RPBE run on titanium at the Σ27 (115)[1-10] symmetric tilt boundary in face-centered cubic copper, one solute atom per 1.00 nm² (remark: the same calculation in r2SCAN missed its lab check) finished: min E_seg vs. substitutional solute in bulk Cu (E_seg < 0: segregation favored) = -0.31 eV